Computed values

Mg4ZnNi3O8 (P-6m2) by AM05+U (remark: doubtful: it includes the strain energy of another functional's geometry) -> ΔE_mix vs. P3m1 MgZnO2 and P3m1 MgNiO2 -103.2 meV/atom